* Bi2Sb2STe5 [Cm], isolated sheet, 1 monolayer: rev-vdW-DF2 E_vac − E_VBM 5.28 eV
* Fe5Pt5Pd2(100) surface [C2/m], 6.0 Å thick film: SevenNet-0 (machine-learned potential) surface energy σ 1.81 J m-2
* cubic AlP, point defect Br_P, x_Br = 12.5%: r2SCAN cell parameter a 5.551 Å, average distance from the impurity site to the 4 nearest atoms 2.979 Å, change in cell volume per atom 3.987 %
* UFeGe [P21/m], point defect Si_Ge (3-fold site), substituted fraction x = 1/8: LDA density of electronic states g(E) within roughly 0.4 eV on either side of the Fermi level 1.537 states/eV per atom, spin polarization around the Fermi energy 21.32 %, total spin magnetic moment of the cell 4.662 Bohr magnetons, maximum local spin moment 0.995 Bohr magnetons
* Rb2RuCl5Br(100) surface [I4mm], 14.1 Å thick film: HSEsol EA 5.65 eV
* KBr2 [C2/m], (010) surface, 7.4 Å film: HSE06 EA 3.42 eV
* MnP-type VS(110) surface, 5.5 Å thick film: PET-OMat-S (machine-learned potential) surface energy σ 1.06 J m-2
* CdZn4Te5 [Cm]: r2SCAN heat of formation -0.56 eV per atom